Calculated properties

WNi₂ (I4/mmm, tetragonal); r²SCAN; atomic volume: 12.2 Å^3/atom
InGaZnO4 (R3m), +3% biaxial strain in the (11-20) plane; GAM; calculated minimum direct band gap: 1.065 eV [experiment: unstrained InGaZnO4 (R-3m): band gap = 3.5 eV (single crystal)]
Ca₂ZnO₃ (P3̄m1, trigonal); rigid-ion Morse (force field); atomic volume: 12.1 Å^3/atom
CdMn2SSe2 (Imm2), on the lattice of CdZn2SSe2; HSE06; calculated Eg: 1.65 eV
CuBeSe2 (I-42d); PET-OMat-S (machine-learned potential); atomic volume: 19.0 Å^3/atom
Ni₄Rh (I4/m, tetragonal); PBEsol; E_form: 0.02 eV per atom
LuAsO₃ (R3m, rhombohedral); PBEsol; GH: 24.57 GPa; polycrystalline Young's modulus (Hill): 66.85 GPa; VRH Poisson's ratio: 0.361; longitudinal sound velocity vl (polycrystalline): 4.311 km s⁻¹; polycrystalline transverse sound velocity: 2.013 km s⁻¹; elastic-constant Debye temperature TD: 266.0 K
Sn₅S₂SeTe₂ (I4mm, tetragonal); LDA; atomic volume: 27.3 Å^3/atom
VMnIrRh (Pmmm, orthorhombic); LDA; E_form: -0.34 eV per atom
chalcopyrite AgInS2 (I-42d); PBE0-1/3; calculated minimum direct band gap: 2.786 eV [experiment: band gap = 1.9 eV (chalcopyrite)]
NpPd₂Si₂ (I4/mmm, tetragonal), under biaxial strain of +1.2% in the (110) plane; LDA (remark: not the ground state); D(E) averaged from about 0.2 eV below to about 0.2 eV above EF: 2.106 states/eV per atom; degree of spin polarisation around EF: 67.37 %; maximum spin magnetic moment on a single atom: 3.358 Bohr magnetons
Bi3SbS2Te4 (R3m), -3.6% biaxial strain in the (0001) plane; rev-vdW-DF2; atomic volume: 30.0 Å^3/atom